Computed values

MoSSe on SnS2 was studied in r2SCAN+rVV10, where its binding energy Eb equals 14.86 meV/Å², its vdW gap width equals 3.492 Å and its interface dipole energy equals -0.023 eV.

a CdPSe3/WS2 van der Waals heterostructure was studied in r2SCAN+rVV10, where its binding energy Eb equals 15.11 meV/Å², its vdW gap width equals 3.501 Å and its interface dipole energy equals -0.046 eV.

Within r2SCAN+rVV10, Fm-3m LaH2(111) on I4/mmm TaNi2(110) is found to have a work of separation of 2.36 J/m^2, a shortest nearest-neighbor distance across the interface of 1.98 Å and a contact potential difference (CPD) of -2.13 eV.

Within r2SCAN+rVV10, LaB6(111) (calcium hexaboride type) with a Mg(0001) overlayer is found to have a work of separation of 1.22 J/m^2, a work of adhesion Wad (at most 2γ_metal) of 1.22 J/m^2, a wetting angle θ of 33 ° and an interfacial spacing d of 1.80 Å.

PtSi(110)/Si(111) interface with In substituted for Si (areal density 0.65 × 10¹⁴ cm⁻²) was studied in r2SCAN (remark: an idealized interface; this method failed its lab check), where its E(impurity at interface) − E(impurity in bulk Si) equals -1.99 eV, its E(solute at interface) − E(solute in bulk PtSi) equals -0.89 eV and its n-type SBH modulation by the interfacial dopant, relative to the undoped contact equals 0.04 eV.

Im-3m Nb(110) on I41/amd LuVO4(110) was studied in r2SCAN+rVV10 (remark: this method failed a lab check: work of separation), where its work of separation equals 2.15 J/m^2.

an I4/mmm Pa(110) contact on Fd-3m MgAl2O4(111) was studied in r2SCAN+rVV10 with HSE06 band edges (remark: this method failed a lab check: a barrier's change between two metals on one substrate), where its n-SBH equals 2.10 eV and its p-SBH equals 5.17 eV.

Within r2SCAN+rVV10, P-6m2 MoC(11-20) on Fm-3m NiSi2(111) is found to have a work of separation of 3.09 J/m^2, a shortest nearest-neighbor distance across the interface of 1.83 Å and a contact potential difference (CPD) of -0.38 eV.